Calculated properties

At the M08-HX level, Sn3GeO5 [P21, no. 4] shows a calculated widest gap near the Fermi level of 4.514 eV and a calculated gap between filled and empty levels of 4.514 eV. According to r²SCAN+D3(BJ)-ATM, a neutral vacant titanium site in In2TiO5 [Cmcm, no. 63] (periodic cell with 32 atoms) has a net spin moment of the cell of 2 μB and a largest spin moment on one atom of 0.619 μB. At the GGA-PBEsol level, Sr3Zn3Cd2InGa6 [C2, no. 5] shows a formation energy of -0.36 eV/atom. At the DFT-LDA level, Hg2Zn3CdS2Se4 [P1] (remark: doubtful: it includes the strain energy of another functional's geometry) shows an energy of mixing from HgZn2SSe2 and HgCd2SSe2 in the Cm structure of 2.355 meV/atom.